| Formula | System | Functional | Remark | Nuclear quadrupole coupling constant C_Q of ¹⁷O [MHz] | Asymmetry parameter η of the electric field gradient tensor |
|---|---|---|---|---|---|
| amorphous InGaZnO4 (cooled at 3 K/ps) | O atom (bonded to 2 Ga and 1 Zn; 2.67 Å from the defect) at interstitial H (charge +1; as a hydroxyl; nearest metals Zn at 2.3 Å, Ga at 2.4 Å, Zn at 2.4 Å, In at 2.6 Å and Zn at 2.7 Å) | DFT-r2SCAN | such values missed their lab check; a learned potential made the glass | 4.69 | 0.88 |